Diffusion of interstitial S in dimolybdenum carbide (Mo2C) [Pbcn, No. 60] (stable configuration: substitutional S on the C sublattice plus the ejected C atom) was studied in r²SCAN (remark: not checked against measurements; the lowest interstitial has a host atom off its site, which may take a high barrier to reach; in the undisturbed crystal it would dissolve less, bind to vacancies more strongly and perhaps move faster; reaching this path from the most stable site may cost more), where its diffusion barrier along [001] without ZPE correction equals 1.19 eV and its migration energy Em along [001] including zero-point energy equals 1.17 eV.
Diffusion of interstitial Ar in tantalum nitride (TaN) [P-6m2, No. 187] (stable configuration: substitutional Ar on the N sublattice plus the ejected N atom) was studied in r²SCAN (remark: not checked against measurements; the small cell strains the interstitial, raising its energy; a lower, broken-up form of the interstitial isn't counted; the small cell strains the saddle, raising its energy; a lower path may have been missed; reaching this path from the most stable site may cost more), where its diffusion barrier along [001] without ZPE correction equals 2.72 eV and its migration energy Em along [001] including zero-point energy equals 2.71 eV.
Diffusion of interstitial Cl in dititanium nitride (Ti2N) [P4_2/mnm, No. 136] (stable configuration: substitutional Cl on the N sublattice plus the ejected N atom) was studied in RPBE on rescaled r2SCAN geometries (remark: not checked against measurements; the lowest interstitial has a host atom off its site, which may take a high barrier to reach; in the undisturbed crystal it would dissolve less, bind to vacancies more strongly and perhaps move faster; reaching this path from the most stable site may cost more), where its diffusion barrier along [001] without ZPE correction equals 0.24 eV and its ZPE-corrected migration barrier in the [001] direction (ZPE from r2SCAN) equals 0.22 eV.
Diffusion of interstitial O in rhenium (Re) [P6_3/mmc, No. 194] was studied in r2SCAN+rVV10 on rescaled r2SCAN geometries (remark: the same calculation in r2SCAN missed its lab check on diffusivities; reaching this path from the most stable site may cost more), where its diffusion barrier along [001] without ZPE correction equals 1.23 eV and its ZPE-corrected migration barrier in the [001] direction (ZPE from r2SCAN) equals 1.20 eV.